TiNBr/In2Se3-oct bilayer by r2SCAN+rVV10 -> E_b 11.2 meV Å⁻², interlayer distance 3.48 Å, interface dipole barrier -0.0420 eV
In2Se3-tet/PtSe₂ bilayer by r2SCAN+rVV10 -> E_b 13.1 meV Å⁻², interlayer distance 3.45 Å, interface dipole barrier -0.0560 eV
Mo0.5W0.5Se2 on PtTe2 by r2SCAN+rVV10 -> E_b 15.8 meV Å⁻², interlayer distance 3.65 Å, interface dipole barrier -0.0170 eV
CdI2 on Bi2Te2S by r2SCAN+rVV10 -> E_b 11.1 meV Å⁻², interlayer distance 3.79 Å, interface dipole barrier -0.0648 eV
MoO3 on CdI2 by r2SCAN+rVV10 (remark: unreliable, as it has next to no gap) -> E_b 7.51 meV Å⁻², interlayer distance 3.21 Å, interface dipole barrier 0.391 eV
MoₓW₁₋ₓSe₂ (x = 0.5)/HfS₂ bilayer by r2SCAN+rVV10 -> E_b 15.6 meV Å⁻², interlayer distance 3.43 Å, interface dipole barrier -0.0499 eV
WTeS/PdSe₂ bilayer by r2SCAN+rVV10 -> E_b 16.0 meV Å⁻², interlayer distance 3.24 Å, interface dipole barrier 0.0240 eV
ZrS2 on Mo0.25W0.75S2 by r2SCAN+rVV10 -> E_b 15.9 meV Å⁻², interlayer distance 3.31 Å, interface dipole barrier 0.0702 eV
MoS₂/HfNBr bilayer by r2SCAN+rVV10 -> E_b 15.8 meV Å⁻², interlayer distance 3.45 Å, interface dipole barrier 0.0899 eV
PtS2 on MoTe2 by r2SCAN+rVV10 -> E_b 16.1 meV Å⁻², interlayer distance 3.59 Å, interface dipole barrier 0.194 eV
SiH on InSe by r2SCAN+rVV10 -> E_b 7.88 meV Å⁻², interlayer distance 2.74 Å, interface dipole barrier -0.00498 eV
WS₂/WSeS bilayer by r2SCAN+rVV10 -> E_b 17.8 meV Å⁻², interlayer distance 3.40 Å, interface dipole barrier -0.00569 eV
HfSe₂/MoSeTe bilayer by r2SCAN+rVV10 (remark: unreliable, as it has next to no gap) -> E_b 15.7 meV Å⁻², interlayer distance 3.68 Å, interface dipole barrier 0.134 eV
ZrSeS on WSi2N4 by r2SCAN+rVV10 -> E_b 16.8 meV Å⁻², interlayer distance 3.30 Å, interface dipole barrier 0.115 eV
PtS₂/HfSe₂ bilayer by r2SCAN+rVV10 -> E_b 14.4 meV Å⁻², interlayer distance 3.38 Å, interface dipole barrier 0.0162 eV
MoS₂/MoSeTe bilayer by r2SCAN+rVV10 -> E_b 17.7 meV Å⁻², interlayer distance 3.62 Å, interface dipole barrier 0.135 eV
SiH/BiITe bilayer by r2SCAN+rVV10 -> E_b 7.68 meV Å⁻², interlayer distance 2.87 Å, interface dipole barrier -0.0257 eV
In2Se3-oct/SiH bilayer by r2SCAN+rVV10 (remark: unreliable, as it has next to no gap) -> E_b 8.30 meV Å⁻², interlayer distance 2.72 Å, interface dipole barrier 0.205 eV
ZrSe₂/MoₓW₁₋ₓTe₂ (x = 0.5) bilayer by r2SCAN+rVV10 (remark: unreliable, as it has next to no gap) -> E_b 15.8 meV Å⁻², interlayer distance 3.62 Å, interface dipole barrier 0.213 eV
MoSe₂/InSe bilayer by r2SCAN+rVV10 -> E_b 14.2 meV Å⁻², interlayer distance 3.52 Å, interface dipole barrier -0.0168 eV
ZrSSe/WS₂ bilayer by r2SCAN+rVV10 -> E_b 15.7 meV Å⁻², interlayer distance 3.36 Å, interface dipole barrier 0.0682 eV
PtTeSe/MoSSe bilayer by r2SCAN+rVV10 -> E_b 16.3 meV Å⁻², interlayer distance 3.46 Å, interface dipole barrier 0.124 eV
TiNBr/HgI₂ bilayer by r2SCAN+rVV10 -> E_b 8.41 meV Å⁻², interlayer distance 3.62 Å, interface dipole barrier -0.0103 eV
PtSeS/HfSe₂ bilayer by r2SCAN+rVV10 -> E_b 14.4 meV Å⁻², interlayer distance 3.36 Å, interface dipole barrier 0.0514 eV